Simulation summary

We ran fully quasi-harmonic phonons in HSE06 (with r2SCAN's k-mesh correction) on coesite (SiO$_2$) and found that its mean linear thermal expansivity at T = 300 K from fully quasi-harmonic HSE06 phonons is 0.1 ppm/°C. As measured, SiO2 (amorphous, silica glass) has a linear thermal expansion coefficient of 0.55 10⁻⁶/K.
We ran fully quasi-harmonic phonons in HSE06 (with r2SCAN's k-mesh correction) on β-Ga$_2$O$_3$ [#12] and found that its mean linear thermal expansivity at T = 300 K from fully quasi-harmonic HSE06 phonons is 5.3 ppm/°C. When it is measured, the linear thermal expansion coefficient is 7 10⁻⁶/K.
When Sr$_2$ZnN$_2$ [#139] is calculated with fully quasi-harmonic phonons in HSE06 (with r2SCAN's k-mesh correction), the mean linear thermal expansivity at T = 300 K from fully quasi-harmonic HSE06 phonons is 12.9 ppm/°C.
We ran fully quasi-harmonic phonons in HSE06 (with r2SCAN's k-mesh correction) on YP$_5$ [#11] and found that its mean linear thermal expansivity at T = 300 K from fully quasi-harmonic HSE06 phonons is 5.9 ppm/°C.